First-principles data

At the PET-OMat-S (machine-learned potential) level, tetragonal Al8 Ni3 Rh3 Ru2 in P4/mmm (P4/mmm ordering, 67% unlike pairs) shows an energy relative to the P4/mmm order with 50% unlike pairs of 13.11 meV/atom.